Simulation summary

rhombohedral HgIn4P4Te in R3m, rhombohedral / MACE-MPA-0 (machine-learned potential) / compression modulus: 59 GPa
monoclinic HfNb4 in C2/m, monoclinic / PET-OMAD-S (machine-learned potential) / compression modulus: 133 GPa
Cd4ZnS4Se in R3m / Stillinger-Weber (force field) / compression modulus: 64 GPa
rhombohedral In2Al3AsP4 in R3m, rhombohedral / PET-MAD-S 1.6 (machine-learned potential) / compression modulus: 71 GPa